DFT results

At the r²SCAN+rVV10 level, amorphous Hf62La38 oxide (remark: a learned potential made the glass) shows a density ρ of 8.08 g/cm^3.